Computed values

HSE06 with r²SCAN's spin-orbit shift run on vertical PtTeS/HfSe2 heterostructure of monolayers finished: calculated lower sheet's gap = 1.132 eV, calculated upper sheet's gap = 1.230 eV
r²SCAN run on α-Ga2O3(0001)/Hf2Si interface finished: interface energy = -4.03 J/m²
r²SCAN+rVV10 run on I4/mmm NbGa3(001)/Cmc21 Sr2Nb2O7(010) interface finished: shortest distance across = 2.13 Å, interface dipole = 0.71 eV
r²SCAN+rVV10 with HSE06 band edges run on P42/mnm NiF2(100) contacted by P-3m1 Ti2O(10-10) (remark: this method failed a lab check: a barrier's change between two metals on one substrate) finished: electron barrier = 2.66 eV, hole barrier = 3.33 eV
r²SCAN+rVV10 run on bilayer IrTe2 finished: normal stiffness = 117.4 GPa/nm, shear stiffness = 45.4 GPa/nm, gap between the layers' outermost nuclei = 2.677 Å
r²SCAN+rVV10 run on Pnma SrZrO3(001)/Im-3m Ta(110) interface (remark: this method missed its lab check) finished: electronic permittivity of the film along the normal = 4.29
r²SCAN with HSE06 band edges run on La on Ge(110) finished: electron barrier = 0.66 eV, hole barrier = -0.01 eV
r²SCAN+rVV10 run on Im-3m Cr(110)/Ia-3 In2O3(110) interface (remark: this method failed a lab check: work of separation) finished: work of separation = 3.20 J/m²
r²SCAN+rVV10 run on I-4 Ni3P(110)/F-43m TaRuSb(110) interface (remark: this method failed a lab check: work of separation) finished: work of separation = 2.92 J/m²
r²SCAN run on amorphous Al2O3 with a crystalline Zr3Sc metal gate, interfacial oxygen 7 nm⁻² (remark: a learned potential made the glass) finished: work function of the parted electrode = 3.289 eV, unrelaxed work of separation = 2.653 J/m²
r²SCAN+rVV10 run on P-62m Pd2Si(0001)/Fm-3m K2Te(111) interface finished: shortest distance across = 2.66 Å, interface dipole = 2.67 eV
r²SCAN+rVV10 run on film of W(110) on Hf-terminated SrHfO3(101) (orthorhombic perovskite type) finished: spacing = 1.79 Å
r²SCAN+rVV10 run on R-3m NaInSe2(10-14)/P21/c As2Se3(010) interface finished: work of separation = 0.34 J/m², shortest distance across = 2.98 Å, interface dipole = -0.20 eV
r²SCAN with HSE06 band edges run on InP(110)/PdCu3 interface (remark: this method failed its lab check) finished: electron barrier = 0.39 eV, hole barrier = 0.95 eV
r²SCAN+rVV10 with HSE06 band edges run on P-4m2 AlGaAs2(112) [zincblende (110)]/R32 Ga7Te10(01-12) interface finished: valence offset (film less substrate) = -0.30 eV, conduction offset (film less substrate) = -0.04 eV
r²SCAN+rVV10 run on P21 AsS2(100) on R-3c Al2O3(0001) finished: work of separation = 0.67 J/m², shortest distance across = 1.93 Å, interface dipole = -0.04 eV
r²SCAN+rVV10 with HSE06 band edges run on P63mc GaN(11-20)/P-31m BaSb2O6(10-12) interface finished: valence offset (film less substrate) = 2.59 eV, conduction offset (film less substrate) = 0.93 eV
r²SCAN+rVV10 with HSE06 band edges run on I-4 Hg2GeSe4(001)/Ia-3 Mg3P2(110) interface finished: valence offset (film less substrate) = -0.06 eV, conduction offset (film less substrate) = -1.17 eV
r²SCAN+rVV10 run on NiAl(110) on Ti-ended Ti3AlC2(0001) (312 MAX structure) finished: work of separation = 4.10 J/m², work of adhesion (at most twice the metal's surface energy) = 4.00 J/m², contact angle = 0 degrees, spacing = 2.31 Å
r²SCAN run on Ge(110)/ErSi interface finished: interface energy = -0.53 J/m²
r²SCAN+rVV10 run on film of Ag(001) on RuB2(110) (ruthenium diboride type) finished: work of separation = 2.56 J/m², work of adhesion (at most twice the metal's surface energy) = 2.56 J/m², contact angle = 13 degrees, spacing = 2.01 Å
r²SCAN with HSE06 band edges run on α-Ga2O3(0001)/TiAl interface (remark: this method failed its lab check) finished: electron barrier = 0.09 eV, hole barrier = 4.54 eV
r²SCAN run on amorphous ZrO2 with a crystalline W3TiN4 metal gate, interfacial oxygen 4.5 nm⁻² (remark: a learned potential made the glass; this method failed its lab check) finished: effective work function = 4.628 eV
r²SCAN run on SiGe(100)/OsB2 interface finished: interface energy = 1.44 J/m²